Simulation summary

Formula, Space group, Case, Method, Remark, Result
the gas-phase dissociative ionization e⁻ + RuCpCl(CO) → RuCl(CO) + Cp⁺ + 2 e⁻, -, -, PBE0-D3(BJ)//ωB97X-D3(BJ), not checked against measurements; a ground state's spin is unsure, reaction threshold energy from thermochemistry at 0 K 12.16 eV
reaction cyclo[CCHCH2CHCHCHCHCH]* → CHCHCHCHCHCH2CHC* on Al-terminated θ-CuAl2(001), -, -, RPBE//rev-vdW-DF2, -, activation barrier relative to the adsorbed reactant 1.22 eV
NH₃ on the clean diamond(100)-(2×1) surface with symmetric dimers, -, "undissociated, 0.99 molecules/nm²", r2SCAN+rVV10, this method missed its lab check, adsorption energy E_ads (negative = exothermic) -1.02 eV
alpha-alumina, R-3c, "interstitial iridium, charge -1, atom: O with 3 Al at 1.82 to 2.01 Å, 1 Ir at 1.99 Å and 2 O at 2.17 to 2.32 Å, part of the defect", HSE06 ΔSCF on r2SCAN geometries, such values missed their lab check, O 1s binding energy shift with respect to the pristine bulk -1.55 eV
4H-silicon carbide, -, "substitutional nitrogen on the carbon site, Wyckoff site 2b, CN = 4 (Si), d_avg = 1.88 Å, elemental reservoirs", rev-vdW-DF2 with HSE06 band edges, not checked against measurements, formation energy for EF in the middle of the band gap -1.26 eV; stable charge state q at midgap EF 1 e
germanium (100)-(2×1) with a single chlorine on each dimer atom, -, "etch step (*Ge)2(*GeCl)GeCl + Cl2(g) → (*Ge)2GeCl2 + *GeCl2 (Cl2 breaking the Ge-Ge dimer bond), surface area of 1.28 nm² per cell", RPBE//r2SCAN+rVV10, r2SCAN+rVV10 missed its lab check on barriers; a lower path may exist; its electronic state is in doubt, "barrier height measured from the adsorbed state 1.60 eV; TS energy relative to separated reactants 1.73 eV; transition-state energy relative to the final state, ETS − EFS 1.88 eV; highest overall barrier between any state and a later state on the energy profile 1.73 eV"
hexagonal lanthanum oxide, -, "oxygen monovacancy, O sublattice position coordinated by 4 La atoms, mean separation 2.39 Å, total spin magnetization 1 μB (charge state -1), 2 μB (charge state -2), metastable state of the -1 defect", HISS, one charge is never the lowest (negative U); the spin is unsure; this method missed its lab check, double acceptor level (2−/1−) above Ev 5.45 eV; double acceptor level (2−/1−) below Ec 0.44 eV
"one H₂ molecule on free-standing nanoporous monolayer h-BN (one six-atom ring removed, 6 rim atoms each terminated by one H)", -, translocation transition state, r2SCAN+rVV10, -, out-of-plane distance of the mass center from the middle plane of the sheet 0.11 Å; lateral distance of the center of mass from the defect center 0.17 Å; acute angle between the molecule's axis and the sheet's normal 4 degrees; Bader charge q of the molecule 0.01 e; shortest distance from the molecule's H to the sheet's H 1.85 Å; H-H bond length in the molecule 0.738 Å
the reaction cyclo[C(CH2CH2)CHCHCHCHCH]* → cyclo[C(CHCH2)CHCHCHCHCH]* + H* on Ru(10-15), -, -, r2SCAN+rVV10//rev-vdW-DF2, not checked against measurements, reaction energy with each species adsorbed separately -0.83 eV
baddeleyite (zirconia), -, "substitutional nitrogen on the oxygen site, threefold-coordinated O site, -1 charge state, free-carrier scattering neglected, defect concentration 1×10²⁰ cm⁻³, directionally averaged", HSE06 (partly with r2SCAN force constants) + T-matrix and Boltzmann transport, the same calculation in r2SCAN missed its lab check on dopants that give free carriers; the defect's scattering is probably a little low; the host's anharmonic force constants fit less well than usual, lattice contribution to thermal conductivity at 300 K including boundary scattering with Lb = 20 nm 5.02 W/m-K; lattice contribution to thermal conductivity at 300 K including boundary scattering with Lb = 100 nm 7.47 W/m-K; lattice contribution to thermal conductivity at 300 K including boundary scattering with Lb = 1000 nm 9.95 W/m-K
two-atom system of uncharged Tc and Ta in free space, -, lowest electronic state identified, scalar-relativistic r2SCAN, -, highest occupied orbital eigenvalue εH at 1.4 Å -3.83 eV; highest occupied orbital eigenvalue εH at 1.5 Å -3.97 eV; highest occupied orbital eigenvalue εH at 1.6 Å -4.17 eV; highest occupied orbital eigenvalue εH at 1.8 Å -4.62 eV; highest occupied orbital eigenvalue εH at 2 Å -3.83 eV
reaction SiH* → H* + Si* on Si-terminated MnP-type RhSi(011) (axes b < a < c), -, -, harmonic transition-state theory on rev-vdW-DF2, this method missed its lab check on barriers, "log10 of the forward rate coefficient in s⁻¹ at 200 °C 9.7; log10 of the forward rate coefficient in s⁻¹ at 300 °C 10.3; log10 of the forward rate coefficient in s⁻¹ at 400 °C 10.7; 300 °C reverse rate constant per site at unit coverages, log10(k/s⁻¹) 8.4"
amorphous InGaZnO₄ quenched at 270 K/ps, -, "O atom (bonded to 3 In and 1 Ga; 3.16 Å from the defect) at an O vacancy (charge +2; the missing O was bonded to 1 In, 1 Ga and 1 Zn; nearest metals Zn at 1.7 Å, In at 2.1 Å, Ga at 2.9 Å, Zn at 3.2 Å and Zn at 3.5 Å)", LAK on r2SCAN geometries, such values missed their lab check; a learned potential made the glass; includes a lasting rearrangement of the glass, ¹⁷O C_Q 2.25 MHz
aluminum (Al), Fm-3m, "(001)[110] shear loading, all other σij = 0", DFT-r2SCAN, -, normal strain εn across the shear plane at γ = 1.4% 0.0 %; normal strain εn across the shear plane at γ = 3.5% 0.2 %; normal strain εn across the shear plane at γ = 7% 0.6 %; normal strain εn across the shear plane at γ = 10.5% 1.3 %; normal strain εn across the shear plane at γ = 14% 2.4 %; normal strain εn across the shear plane at γ = 17.5% 3.6 %
wurtzite AlN with Ca on 16.7% of the cation sites and Ge on 16.7% of the cation sites, -, "stress-free, one quasi-random Al32Ca8Ge8N48 cell", r2SCAN+rVV10, -, "average Z*_Born(Al) for directions perpendicular to c 2.59 e; mean Z*∥(Al), parallel to c 2.69 e; average Z*_Born(Ca) for directions perpendicular to c 2.17 e; mean Z*∥(Ca), parallel to c 2.22 e; average Z*_Born(Ge) for directions perpendicular to c 3.05 e; mean Z*∥(Ge), parallel to c 3.15 e"
p(2×2) asymmetric-dimer reconstruction of clean Si(100), -, "C atom (bonded to 2 H and 2 C) of intact adsorbed EtCOOH, surface coverage 0.85 nm⁻²", r2SCAN+rVV10, -, shortest C–H bond length 1.09 Å; longest C–H bond length 1.10 Å; minimum C–C bond length 1.51 Å; length of the longest carbon–carbon bond 1.52 Å; vertical position with respect to the top non-H surface atom prior to adsorption 2.4 Å